We ran DFT-PBEsol on a sheet of WMoS<sub>3</sub>Se (uniaxial ΔL/L<sub>0</sub> = +1.6% along the in-plane direction orthogonal to a shortest lattice vector) (remark: doubtful) and found that its ionization potential is 5.89 eV.

We ran DFT-PBEsol on FeNi3S8 in R-3 and found that its heat of formation is -0.45 eV atom⁻¹.

We ran DFT-PBE on Ni<sub>2</sub>AgCuSn<sub>4</sub> in P2/m (remark: doubtful: it includes the strain energy of another functional's geometry) and found that its heat of formation is -0.11 eV atom⁻¹.

When SnSi4C5 in P3m1 (+0.8% biaxial strain in the (0001) plane) is calculated with DFT-PBEsol, the volume per atom is 11.6 Å^3/atom.